Simulation summary

* (1 0 1)-oriented Lu6Ni2Ga surface (Immm, no. 71), NM calculation: r2SCAN work function 3.7 eV
* LiFeP (P4/nmm), (001) surface: r2SCAN work function 2.7 eV
* Ta2CoB2 (P4/mbm), (310) surface: r2SCAN work function 4.5 eV
* (0 0 1)-oriented Y2Hf2N3 surface (C2/m, no. 12): r2SCAN work function 3.8 eV
* Ti3GaC2 (P63/mmc), (10-10) surface: r2SCAN work function 3.9 eV
* (1 1 0)-oriented Fe3Ir2 surface (C2/m, no. 12): r2SCAN work function 4.0 eV
* Co3Al2Ge2 (Immm), (010) surface: r2SCAN work function 4.6 eV
* (1 0 0)-oriented CoNiSi surface (Pnma, no. 62): r2SCAN work function 4.4 eV
* (2 0 1)-oriented L10 CoNi surface: r2SCAN work function 4.7 eV
* HfZr3Se6 (C2/m), (001) surface: r2SCAN work function 3.3 eV
* TaAs (I41md), (110) surface: r2SCAN work function 4.1 eV
* SbSe (P-3m1), (0001) surface: r2SCAN+rVV10 work function 4.9 eV
* (01-15)-oriented Ho2Th surface (R-3m, no. 166): r2SCAN work function 3.3 eV
* (1 0 -1)-oriented Sc6SbSe5 surface (C2/m, no. 12): r2SCAN work function 3.3 eV
* PbCu2Se2S (Cmc21), (010) surface: r2SCAN work function 5.0 eV
* (1 1 -3)-oriented Ni4Pt5 surface (C2/m, no. 12): r2SCAN work function 5.2 eV
* (10-11)-oriented Nb2FeAl3 surface (P63/mmc, no. 194): r2SCAN work function 4.2 eV
* (3 0 1)-oriented Zr4TaAl3 surface (I4/mcm, no. 140): r2SCAN work function 3.8 eV
* (1 0 0)-oriented L10 MnGa surface: r2SCAN work function 4.0 eV
* (21-32)-oriented V5Si3N surface (P63/mcm, no. 193): r2SCAN work function 4.2 eV
* (1 1 1)-oriented Ca4Rh7Bi6 surface (Im-3m, no. 229): r2SCAN work function 3.9 eV
* (1 0 1)-oriented Sc2Ti3Si4 surface (Pnma, no. 62): r2SCAN work function 3.9 eV
* (1 1 1)-oriented Y4Ni2Zn3 surface (Cmmm, no. 65), NM calculation: r2SCAN work function 3.6 eV
* A15 V3Ir (Pm-3n), (110) surface: r2SCAN work function 4.1 eV
* (1 1 0)-oriented Sc4TiN5 surface (I4/mmm, no. 139): r2SCAN work function 2.6 eV
* Ti3Be2Si3 (Cmcm), (010) surface: r2SCAN work function 3.7 eV
* (1 0 2)-oriented ThMoC2 surface (Pnma, no. 62): r2SCAN work function 2.8 eV
* (2 0 -1)-oriented TaCo2B2 surface (C2/m, no. 12): r2SCAN work function 4.4 eV
* Li2Nd3In4 (C2/m), (112) surface: r2SCAN work function 3.6 eV
* (11-21)-oriented ordered Zr0.25Ti0.75 surface (P63/mmc, no. 194): r2SCAN work function 3.6 eV
* (1 1 0)-oriented CuAuSn surface (I4/mmm, no. 139): r2SCAN+rVV10 work function 4.5 eV
* (2 1 1)-oriented TiVW2 surface (Fm-3m, no. 225): r2SCAN work function 4.0 eV